Calculated properties

| crystal | space group | case | theory | volume [Å³/atom] |
|---|---|---|---|---|
| Hf$_{2}$TiO$_{6}$ | P$\bar{3}$m1 | under 20 GPa pressure | r²SCAN | 9.6 |